Hf1 N5 Sc5 (C2/m) / r2SCAN meta-GGA / minimum Sc–N interatomic distance 2.18 angstrom / minimum Hf–N interatomic distance 2.24 angstrom
In2 O5 Ti1 (Pnma), native titanium interstitial, in the growth that favours it most / r2SCAN with HSE06 band edges (remark: further charges may be stable) / defect formation energy ΔH$_{D}$,q (q = +4, E$_{F}$ = E$_{V}$) -9.38 eV / defect formation energy ΔH$_{D}$,q (q = +3, E$_{F}$ = E$_{V}$) -6.45 eV
KF·2H$_{2}$O (100) surface (Pmc2$_{1}$), terminated by 0.5 F (out of FH$_{2}$O), with H beneath, from the bulk band edges / HSE06 hybrid DFT / EA 0.99 eV
LaRh0.733Pt0.267 (Cmcm), random alloy / r2SCAN meta-GGA / ⟨d$_{NN}$(La–Rh)⟩ 3.06 angstrom / ⟨d$_{NN}$(La–Pt)⟩ 3.10 angstrom / mean nearest-neighbour Rh–Rh distance 2.96 angstrom / ⟨d$_{NN}$(Rh–Pt)⟩ 2.94 angstrom / mean nearest-neighbour Pt–Pt distance 2.94 angstrom
Br4 S9 V4 (P4/nmm) / HSE06 hybrid DFT / computed 1L band gap 1.66 eV
Co1 Cr4 Ni1 S8 (110) surface (F$\bar{4}$3m), NiCoCr$_{2}$S$_{4}$-terminated, with 2 S beneath, from the bulk band edges / HSE06 hybrid DFT / EA 5.00 eV
Cu6Zn3As4S12 (R3), (01-12) surface, ending in CuS over CuS and Zn, from the bulk band edges / HSE06 hybrid DFT / VBM depth below vacuum 5.55 eV
Mg2 Se1 Te1 (P3m1), gadolinium-on-magnesium substitution, site 1a at 0 0 0 / r2SCAN+rVV10 with HSE06 band edges (remark: further charges may be stable) / N$_{unpaired}$ (excluding 4f, q = +1) 0.00 / N$_{unpaired}$ (excluding 4f, q = 0) 1